FeMgSc2(110) (P4/mmm, #123), 8.8 Å thick film by DFT (PBEsol) → surface formation energy 1.50 J/m^2
O3SrV(010) (P21/m, #11), 5.9 Å thick film by r²SCAN+D3(BJ)-ATM → surface formation energy 0.88 J/m^2